Formula & Space group & System & Theory & Remark & Result \\
\hline
MoGaAs & I4mm, No. 107 & +1.6% biaxial strain in the (110) plane, other dimensions held & GGA-PBE & - & near-Fermi-level density of states (DOS, window half-width ≈ 0.2 eV) 0.234 states/eV per atom; mean Fermi speed 3.529 10⁵ m/s \\
SnReS$_4$ & P-6m2, No. 187 & +3% uniaxial strain along [1-100] & LDA & - & near-Fermi-level density of states (DOS, window half-width ≈ 0.2 eV) 0.338 states/eV per atom \\
MoRu & P-6m2 & +1.2% biaxial strain in the (0001) plane & LDA & - & near-Fermi-level density of states (DOS, window half-width ≈ 0.2 eV) 0.954 states/eV per atom; mean Fermi speed 4.896 10⁵ m/s; strain energy 7.607 meV per atom; direction-averaged in-plane stress σ$_{ip}$ (positive for tension) 6.998 GPa \\
Mn$_6$ZnSnC$_2$ & P4/mmm, No. 123 & - & WC & - & near-Fermi-level density of states (DOS, window half-width ≈ 0.2 eV) 0.773 states/eV per atom; spin polarisation of the electronic states near the Fermi level -38.41 %; maximum local spin moment 1.599 μB \\
LaNiAsO & P4/nmm & at 4 GPa & LDA & - & near-Fermi-level density of states (DOS, window half-width ≈ 0.2 eV) 0.417 states/eV per atom \\
Cu$_3$PTe$_4$ & I-42m, No. 121 & +1% biaxial strain in the (100) plane & GGA-PBEsol & - & near-Fermi-level density of states (DOS, window half-width ≈ 0.2 eV) 0.226 states/eV per atom; strain energy 0.968 meV per atom; direction-averaged in-plane stress σ$_{ip}$ (positive for tension) 0.652 GPa \\
hcp scandium & - & - & GGA-PBE & - & near-Fermi-level density of states (DOS, window half-width ≈ 0.2 eV) 2.005 states/eV per atom; mean Fermi speed 2.318 10⁵ m/s; Drude plasma energy ħω_p averaged over directions 3.771 eV; in-plane Drude plasma frequency 3.090 eV; Drude ħω_p (c-axis component) 4.855 eV; ρ$_{0λ}$ averaged over transport directions 9.019 10⁻¹⁶ Ω m² \\
TiVSi$_4$ & F222, No. 22 & - & r²SCAN & - & near-Fermi-level density of states (DOS, window half-width ≈ 0.2 eV) 0.312 states/eV per atom \\
L12 PdAu$_3$ & - & -1.5% uniaxial strain along [001] & PBE+SOC & doubtful & near-Fermi-level density of states (DOS, window half-width ≈ 0.2 eV) 0.337 states/eV per atom \\
W$_2$CoPt & Pmm2, No. 25 & at 8 GPa & GGA-PBEsol & - & near-Fermi-level density of states (DOS, window half-width ≈ 0.2 eV) 0.543 states/eV per atom; mean Fermi speed 4.625 10⁵ m/s \\
Sr$_2$TiNbO$_6$ & P4/mmm, No. 123 & -2% biaxial strain in the (001) plane & r²SCAN & - & near-Fermi-level density of states (DOS, window half-width ≈ 0.2 eV) 0.195 states/eV per atom \\
SrIn$_2$Ag & P4/mmm, No. 123 & - & r²SCAN+D3(BJ) & - & near-Fermi-level density of states (DOS, window half-width ≈ 0.2 eV) 0.335 states/eV per atom; mean Fermi speed 7.529 10⁵ m/s \\
Ba$_2$TiRuO$_6$ & P4/mmm, No. 123 & -0.5% biaxial strain in the (001) plane & LDA & - & near-Fermi-level density of states (DOS, window half-width ≈ 0.2 eV) 0.388 states/eV per atom \\
Rh3Cu & Pmmm & on the lattice of Pt3Cu & GGA-PBE & - & near-Fermi-level density of states (DOS, window half-width ≈ 0.2 eV) 1.575 states/eV per atom; mean Fermi speed 2.431 10⁵ m/s \\
Hf$_2$WMoN$_4$ & C2/m, No. 12 & -1.2% uniaxial strain along [010] & GGA-PBEsol & - & near-Fermi-level density of states (DOS, window half-width ≈ 0.2 eV) 0.235 states/eV per atom; strain energy 2.033 meV per atom; applied uniaxial stress (σ > 0 for tension) -5.078 GPa \\
TaNbN2 & Imm2 & - & MS2 & doubtful & near-Fermi-level density of states (DOS, window half-width ≈ 0.2 eV) 0.044 states/eV per atom \\